DFT results

Fe2Rh3Pt2Ni (Pmm2), lattice parameters set to Fe2Co3Pt2Ni values
functional: PBEsol
DOS spin polarization near EF: 15.87 %
max. atomic spin moment ms: 2.033 Bohr magnetons

CoNiPd2 (P-6m2)
functional: r²SCAN
DOS spin polarization near EF: -72.48 %
modulus of rigidity (Hill average): 65.80 GPa
Hill-averaged Young's modulus: 176.7 GPa
elastic stiffness coefficient c11: 288.4 GPa
elastic stiffness coefficient c12: 160.9 GPa
elastic stiffness coefficient c13: 117.5 GPa